| Crystal | System | Functional | Remark | Minimum W–S interatomic distance in charge state +6 [Å] | Minimum W–S interatomic distance in charge state +5 [Å] | Minimum W–S interatomic distance in charge state +3 [Å] | Minimum W–S interatomic distance in charge state 0 [Å] | Minimum W–S interatomic distance in charge state -1 [Å] | Minimum W–S interatomic distance in charge state -2 [Å] |
|---|---|---|---|---|---|---|---|---|---|
| orthorhombic Sb2S3 | W interstitial defect (W_{i}) | DD-RSH-CAM | this charge state isn't settled | 2.16 | 2.17 | 2.43 | 2.13 | 2.21 | 2.30 |